Crystal; Symmetry; Case; Theory; Remark; Result
AgHf2Te4; P2/m; -; r²SCAN+rVV10; -; "ρ 8.27 g/cc; ΔE vs. competing phases 99 meV/atom; cohesion energy 4.54 eV/atom; total density of states (TDOS) at E_F 0.38 per eV per atom"
Ta2RuOs; Fm-3m, #225; (331) face; r²SCAN+rVV10; -; surface formation energy 2.7 J/m2
Ba2La12PdTe13; R-3, #148; -; r²SCAN+rVV10; the magnetic order is undecided; net magnetic moment μ 0.0 μ_B/atom
AgFeSe2; Pna21, #33; -; r2SCAN; -; "shear modulus 13 GPa; Young modulus 36 GPa"
KBa3ZnTa3N8; P21/c, #14; -; r2SCAN; -; V/N 18 Å3/atom
Ni3V2O8; P4332, #212; -; r²SCAN+U; -; "shear modulus 69 GPa; Young modulus 177 GPa"
IrTa7Nb7ReO40; P1, #1; (001) face; r2SCAN; -; surface formation energy 0.9 J/m2
V3Tc2; I4/mmm, #139; -; r2SCAN; -; "ρ 8.58 g/cc; ΔE vs. competing phases -4 meV/atom; cohesion energy 5.73 eV/atom; total density of states (TDOS) at E_F 0.40 per eV per atom"
TaNiPd2; I4/mmm, #139; compare: mixture; BEEF-vdW; -; "BEEF-vdW formation energy -0.366 eV/atom; Bayesian error estimate for the energy of formation (BEEF-vdW) 0.073 eV/atom; uncertainty in the energy above the competing-phase mixture 17 meV/atom; share of ensemble functionals that energetically favor it over the mixture of competing phases 2 %"
PbPa2O6; P-31m, #162; -; r²SCAN+rVV10; -; B_0 91 GPa
Ba4Sc2Hf2O11; Ima2, #46; -; r2SCAN; -; B_0 131 GPa
reidite-type HfSiO4; -; Ag at an interstitial site (Ag_i); the study of a defect (r²SCAN, against HSE06's band edges); -; "mid-gap defect formation energy in the most favourable chemical-potential limit 8.18 eV; E_f(Ag_i) at E_F = E_VBM + E_g/2 with μ_Ag at its elemental value 8.18 eV"
NaBiS2; I41/amd; -; r2SCAN; -; ε_∞ (r2SCAN) 14.26
Ni2GaSn; Pmn21, #31; -; r²SCAN+rVV10; -; "ρ 8.99 g/cc; ΔE vs. competing phases 97 meV/atom; cohesion energy 4.32 eV/atom; total density of states (TDOS) at E_F 0.40 per eV per atom"
ThPt3; P63/mmc; -; r2SCAN; -; "ρ 18.01 g/cc; ΔE vs. competing phases 14 meV/atom; cohesion energy 6.89 eV/atom; total density of states (TDOS) at E_F 0.29 per eV per atom"
CsThAu2Sb2; P63/mmc, #194; -; r2SCAN; -; net magnetic moment μ 0.0 μ_B/atom
CuNb8Si2S16F6; R3m; -; vdW-DF3-opt2; -; computed electronic band gap 0.0 eV
AgAlP2S6; C2, #5; -; r2SCAN; -; net magnetic moment μ 0.0 μ_B/atom
SrPr2Lu2O7; P21, #4; -; r2SCAN; -; "maximum eigenvalue of the hole effective-mass tensor 42.45 m_0; VB1–VB2 splitting at the VBM 0.05 eV; closest approach in energy of the top valence band to the next lower band around the VBM 0.01 eV; abs(E_v↑ − E_v↓) 0.00 eV"
MgSi(BO3)2; R-3, #148; -; r2SCAN; -; "ρ 3.45 g/cc; ΔE vs. competing phases 61 meV/atom; cohesion energy 6.36 eV/atom"
Sc4HfN3; P63/mmc, #194; -; r2SCAN; -; computed electronic band gap 0.0 eV
LaPd2Sb2; P4/nmm; -; r2SCAN; -; "ρ 8.60 g/cc; ΔE vs. competing phases -16 meV/atom; cohesion energy 4.40 eV/atom; total density of states (TDOS) at E_F 0.35 per eV per atom"
AgAl3V2O10; R-3m, #166; -; HSE06; -; computed minimum direct band gap 4.41 eV
MnFe5Si4; Cmcm; -; r2SCAN; -; net magnetic moment μ 1.3 μ_B/atom
Ag3VO4; I-42m; -; r²SCAN+rVV10; -; "ρ 6.11 g/cc; ΔE vs. competing phases 46 meV/atom; cohesion energy 4.46 eV/atom"
Ta2MoSn; P4/nmm, #129; -; r2SCAN; -; net magnetic moment μ 0.0 μ_B/atom
ScTiFe4; F-43m, #216; (111) face; r2SCAN; -; surface formation energy 2.3 J/m2
LuNi4As2; P42/mnm; (301) surface, no spin; r2SCAN; -; E_vac − E_F 4.2 eV
Co5Pt4; Cmcm, #63; -; r2SCAN; -; V/N 13 Å3/atom
Be2AlGeSiN5; Cc, #9; -; HSEsol; -; "computed minimum direct band gap 6.11 eV; computed fundamental gap including spin–orbit effects 6.10 eV; ρ 4.01 g/cc; ΔE vs. competing phases 25 meV/atom"
Cs2PtSn3; P-62m; -; HSE06; -; computed electronic band gap 0.0 eV
NdAsO3; Pnma, #62; -; r2SCAN; -; "electronic dielectric constant 4.06; lowest optical phonon frequency at Γ -45 cm-1; maximum phonon frequency ω_max at Γ (with NAC) 757 cm-1"